Within r2SCAN+rVV10, LiMgBrCl₂ (#11) is found to have an electron density of states mass of 0.39 m_e, an effective density of conduction states at 300 K of 6e+18 per cm³, a distance to the next conduction band of 0.82 eV, a hole mass of 2.7 m_e, a hole density of states mass of 6.2 m_e and an effective density of valence states at 300 K of 3.8e+20 per cm³.
KSi2BO6 (P212121) was studied in DFT (r2SCAN), where its electron density of states mass equals 0.52 m_e, its effective density of conduction states at 300 K equals 9.5e+18 per cm³, its distance to the next conduction band equals 1.15 eV, its hole mass equals 29 m_e, its hole density of states mass equals 22 m_e and its effective density of valence states at 300 K equals 2.5e+21 per cm³.
Ta₈O₁₃(SO₄)₈ (#148) was studied in DFT (r2SCAN), where its electron density of states mass equals 14 m_e, its effective density of conduction states at 300 K equals 1.4e+21 per cm³, its distance to the next conduction band of its spin equals 0.00 eV, its distance to the conduction bottom of the other spin equals 0.00 eV, its hole density of states mass equals 11 m_e and its effective density of valence states at 300 K equals 9.6e+20 per cm³.
Within r2SCAN+rVV10, AuIn₅Se₈ (#111) is found to have an electron density of states mass of 0.10 m_e, an effective density of conduction states at 300 K of 8.5e+17 per cm³, a distance to the next conduction band of 1.22 eV, a hole mass of 1.5 m_e, a hole density of states mass of 5.4 m_e and an effective density of valence states at 300 K of 3.1e+20 per cm³.